[r2SCAN+rVV10] triclinic C₁₁H₉BrCl₂O₂ in No. 2: average net Bader charge per C atom = 0.20 e, average net Bader charge per H atom = 0.10 e, average net Bader charge per O atom = -1.19 e, average net Bader charge per Br atom = -0.17 e, average net Bader charge per Cl atom = -0.23 e
[r2SCAN meta-GGA] trigonal Sr₆N₃Br₂F in No. 164: average net Bader charge per Sr atom = 1.44 e, average net Bader charge per N atom = -2.01 e, average net Bader charge per Br atom = -0.84 e, average net Bader charge per F atom = -0.91 e
[r2SCAN meta-GGA] monoclinic K₃Cu₈S₆ in No. 12: average net Bader charge per K atom = 0.82 e, average net Bader charge per Cu atom = 0.42 e, average net Bader charge per S atom = -0.97 e
[r2SCAN meta-GGA] orthorhombic Nd₂Co₃Ge₅ in No. 72: average net Bader charge per Nd atom = 1.53 e, average net Bader charge per Co atom = -0.36 e, average net Bader charge per Ge atom = -0.40 e
[r2SCAN meta-GGA] tetragonal PdPt₉Sb₂ in No. 123: average net Bader charge per Pd atom = 0.12 e, average net Bader charge per Pt atom = -0.25 e, average net Bader charge per Sb atom = 1.08 e
[r2SCAN meta-GGA] tetragonal Hf₂Ni₃PdAl₂ in No. 115: average net Bader charge per Hf atom = 1.60 e, average net Bader charge per Ni atom = -1.29 e, average net Bader charge per Pd atom = -1.78 e, average net Bader charge per Al atom = 1.23 e
[r2SCAN+rVV10] FrK2As in Fm-3m: average net Bader charge per Fr atom = 0.60 e, average net Bader charge per K atom = 0.71 e, average net Bader charge per As atom = -2.02 e
[r2SCAN meta-GGA] tetragonal Hf₃ZrPt₂ in No. 99: average net Bader charge per Pt atom = -1.82 e
[r2SCAN+rVV10] monoclinic KNH₂ (potassium amide) in No. 11: average net Bader charge per K atom = 0.82 e, average net Bader charge per N atom = -1.34 e, average net Bader charge per H atom = 0.26 e
[r2SCAN meta-GGA] CdZnS2 in P-4m2: average net Bader charge per Cd atom = 0.93 e, average net Bader charge per Zn atom = 0.97 e, average net Bader charge per S atom = -0.95 e
[r2SCAN meta-GGA] colusite Cu₁₃Ge₃MoS₁₆: average net Bader charge per Cu atom = 0.56 e, average net Bader charge per Ge atom = 1.35 e, average net Bader charge per Mo atom = 1.30 e, average net Bader charge per S atom = -0.79 e
[r2SCAN meta-GGA] SrMg4Ni in Pmma: average net Bader charge per Sr atom = 1.21 e, average net Bader charge per Mg atom = 0.74 e, average net Bader charge per Ni atom = -4.15 e